Cl-modified (100) Si (2×1 reconstruction, starting termination of one H per dimer atom, 1.7 Cl-for-H substitutions per nm²), recoil ejection of SiCl from the surface, center-of-mass impulse on SiCl along the outward normal, with its Si atom 1.95 Å below the highest atom and 3 Si-Si bonds to the substrate, cell area 1.18 nm², T = 0 K by HSE06 on r2SCAN geometries (remark: the same calculation in r2SCAN missed its lab check on differences between elements' cohesive energies) → energy required to fully detach neutral SiCl without re-optimisation of either fragment 6.37 eV